Computed values

| Compound | Symmetry | Case | Method | Remark | Result | lab value |
|---|---|---|---|---|---|---|
| Pd3Tl2SeS | R3m | - | r2SCAN | - | transverse sound velocity vt of the polycrystalline aggregate 1.290 km s⁻¹; elastic-constant Debye temperature TD 157.8 K | - |
| Y6Au5Sn | Cmmm | - | vdW-DF2 | - | calculated bandgap energy 0.00 eV | - |
| V4Rh5 | - | (100)-oriented film, about 8 Å thick ({110} on the underlying cubic axes) | PBEsol | - | lattice parameter a 3.748 Å; b-axis lattice constant 8.003 Å; average distance from each atom to its closest neighbor 2.480 Å; thickness d from the bottommost to the topmost atom 6.549 Å | - |
| NiCu | C2/m | (001) surface, 11.5 Å film | PBEsol | - | surface formation energy 2.40 J/m² | - |
| ordered Hg0.375Zn0.625S0.375Se0.625 | P3m1 | Se_Zn[0] (site 4 of 5), 48-atom cell, from the pure elements | PBEsol | - | formation enthalpy 2.73 eV | - |
| CaRu2Zn2B | P4/mmm | Co substituting for Ru, 1 in 8 | HSE06 | - | density of states within about 0.4 eV of the Fermi energy 0.354 states/eV per atom | - |
| Sr2Cu3O5 | Cmmm | Br_O (site 1 of 3), 10% Br | MS-PBEl | - | density of states within about 0.4 eV of the Fermi energy 0.157 states/eV per atom | - |
| lithium niobate (LiNbO3) | Pm | P_O (2-fold site), 1 in 18 | N12 | doubtful | calculated largest spacing between adjacent energy levels near the Fermi level 0.514 eV | undoped LiNbO3 (R3c): band gap = 4.0 eV (approximate) |
| YbZnSn | - | (11-20) film, about 9 Å thick, with Pb for the outermost Sn | HSEsol | - | density of states within about 0.2 eV of the Fermi energy 0.241 states/eV per atom | - |
| Ti2MoAl | P4/mmm | (110) surface, 13.7 Å film | HSE06 | - | calculated bandgap energy 0.00 eV | - |
| SrRuP | P4/nmm | Ru_i[0], 24-atom cell, from the pure elements | HSE06 | doubtful: it includes the strain energy of another functional's geometry | formation enthalpy 1.69 eV | - |
| Sr2Mg6Zn3 | P-62m | - | HSE12s | - | calculated bandgap energy 0.00 eV | - |